Calculated properties

HSE06 gives AgAu₈ (I4/mmm, no. 139) a density of states within about 0.2 eV of the Fermi level of 0.235 states/eV per atom. optB88-vdW gives PdCaSi₂Ge (I4mm, no. 107) a density of states within about 0.2 eV of the Fermi level of 0.327 states/eV per atom. r2SCAN gives CoReGe (P6̄2m, no. 189) (on the lattice of MnCoGe) (remark: doubtful: it relaxed to a cell whose proportions differ from the given one's by over 8%) a density of states within about 0.2 eV of the Fermi level of 0.693 states/eV per atom, a spin polarisation near the Fermi level of 9.61 % and a largest spin moment on one atom of 1.363 μB. r2SCAN gives η-Sn₄Au (Ccce, no. 68) (+3% shear strain between [010] and [001]) a density of states within about 0.2 eV of the Fermi level of 0.409 states/eV per atom and a shear stress of 0.302 GPa. LDA predicts that ZnCu₂Si₂ (C2/m, no. 12) (-1% biaxial strain in the (001) plane) has a density of states within about 0.2 eV of the Fermi level of 0.285 states/eV per atom. mBEEF gives AgIr₇ (Fmm2, no. 42) a density of states within about 0.2 eV of the Fermi level of 1.060 states/eV per atom. PBEsol+SOC predicts that AlCuCo (F4̄3m, no. 216) has a density of states within about 0.2 eV of the Fermi level of 0.868 states/eV per atom. PBEsol gives Al₅Cu₃NiCo (Cm, no. 8) a density of states within about 0.2 eV of the Fermi level of 0.359 states/eV per atom. TM gives Au₃Mo (R3̄m, no. 166) (remark: doubtful) a density of states within about 0.2 eV of the Fermi level of 0.669 states/eV per atom. HSE06 gives YMg₃Te₄ (Cmmm, no. 65) a density of states within about 0.2 eV of the Fermi level of 0.283 states/eV per atom. r2SCAN gives In₂CoIr (P4/mmm, no. 123) a density of states within about 0.2 eV of the Fermi level of 0.343 states/eV per atom, a mean Fermi velocity of 5.456 10⁵ m/s, a spin polarisation near the Fermi level of -15.27 % and a largest spin moment on one atom of 1.185 μB. r2SCAN gives Zr3Ir2RhIn3 (P-62m) a density of states within about 0.2 eV of the Fermi level of 0.482 states/eV per atom. rMS-RPBEl predicts that GaPd₅Zr (P4/mmm, no. 123) has a density of states within about 0.2 eV of the Fermi level of 0.182 states/eV per atom. HSE06 gives Zn₂Pt₂Sc (P4/mmm, no. 123) a density of states within about 0.2 eV of the Fermi level of 0.463 states/eV per atom. r²SCAN+rVV10 predicts that Sn₆CoLa (P4/mmm, no. 123) (at 1 GPa) has a density of states within about 0.2 eV of the Fermi level of 0.790 states/eV per atom. r²SCAN-L predicts that Pd₈Mo (I4/mmm, no. 139) (+1.5% biaxial strain in the (001) plane) (remark: doubtful: the average over energy may be far from the value at the Fermi level itself, and can even change the other way) has a density of states within about 0.2 eV of the Fermi level of 0.874 states/eV per atom. rev-vdW-DF2 predicts that WAl8 (I4/mmm) (-1% biaxial strain in the (001) plane) has a density of states within about 0.2 eV of the Fermi level of 0.499 states/eV per atom. LDA (VWN) predicts that Pd₈Hf (I4/mmm, no. 139) has a density of states within about 0.2 eV of the Fermi level of 0.970 states/eV per atom. r2SCAN gives Sn₃GaPt₂Ca₂ (Cm, no. 8) (at 0.5 GPa) a density of states within about 0.2 eV of the Fermi level of 0.296 states/eV per atom. r²SCAN+D3(BJ) predicts that Ge₃S₅Te (P3m1, no. 156) has a density of states within about 0.2 eV of the Fermi level of 0.245 states/eV per atom. rMS-RPBEl predicts that L21 GaCo₂Zr (+2% biaxial strain in the (001) plane) has a density of states within about 0.2 eV of the Fermi level of 0.388 states/eV per atom, a mean Fermi velocity of 3.511 10⁵ m/s, a spin polarisation near the Fermi level of 87.33 %, a largest spin moment on one atom of 0.728 μB, an energy relative to the unstrained cell of 8.578 meV/atom and a mean in-plane stress, positive in tension of 4.756 GPa. PBEsol predicts that ZnRh₂Ca₂ (Immm, no. 71) has a density of states within about 0.2 eV of the Fermi level of 0.608 states/eV per atom, a shear modulus (Hill average) of 31.08 GPa, a Young's modulus (Hill average) of 82.89 GPa, a Poisson's ratio (Hill average) of 0.334, a longitudinal speed of sound in a polycrystal of 4.573 km/s and a transverse speed of sound in a polycrystal of 2.285 km/s. HSE06+D3(BJ) gives TaS2 (R-3m) (-3% uniaxial strain along [11-20], other dimensions held) a density of states within about 0.2 eV of the Fermi level of 0.371 states/eV per atom and a mean Fermi velocity of 6.873 10⁵ m/s. HSE06 predicts that Mo₅Hf (Cmmm, no. 65) (on the lattice of TiMo5) has a density of states within about 0.2 eV of the Fermi level of 0.352 states/eV per atom. rMS-RPBEl predicts that In₅Fe₂Zr (I4/mmm, no. 139) has a density of states within about 0.2 eV of the Fermi level of 0.611 states/eV per atom, a spin polarisation near the Fermi level of -59.52 % and a largest spin moment on one atom of 2.516 μB. r2SCAN predicts that W₂Si₃Ge (Amm2, no. 38) (+2.4% uniaxial strain along [100], other dimensions held) has a density of states within about 0.2 eV of the Fermi level of 0.086 states/eV per atom, an energy relative to the unstrained cell of 10.90 meV/atom and a uniaxial stress, positive in tension of 10.35 GPa. SCAN+rVV10 gives NbCa₂O₄ (I4/mmm, no. 139) (on the lattice of Sr2NbO4) a density of states within about 0.2 eV of the Fermi level of 0.454 states/eV per atom. PBEsol predicts that Ni₄Ir₄Fe (I4/mmm, no. 139) (on the lattice of FeCo4Ni4) has a density of states within about 0.2 eV of the Fermi level of 1.052 states/eV per atom, a spin polarisation near the Fermi level of 1.94 % and a largest spin moment on one atom of 1.805 μB. LDA predicts that gamma-molybdenum monocarbide (+3.6% shear strain between [0001] and [11-20]) has a density of states within about 0.2 eV of the Fermi level of 0.213 states/eV per atom, a mean Fermi velocity of 5.758 10⁵ m/s, an energy relative to the unstrained cell of 11.59 meV/atom and a shear stress of 10.23 GPa. SOGGA gives WV₂CrN₄ (P6̄m2, no. 187) a density of states within about 0.2 eV of the Fermi level of 0.530 states/eV per atom. PBEsol gives Cd3SbBr3 (Pm-3m) (-2.4% biaxial strain in the (111) plane) a density of states within about 0.2 eV of the Fermi level of 0.171 states/eV per atom, an energy relative to the unstrained cell of 6.319 meV/atom and a mean in-plane stress, positive in tension of -1.464 GPa. LDA gives CrOsCo4Al2 (R-3m) a density of states within about 0.2 eV of the Fermi level of 0.898 states/eV per atom, a spin polarisation near the Fermi level of 39.33 % and a largest spin moment on one atom of 1.937 μB.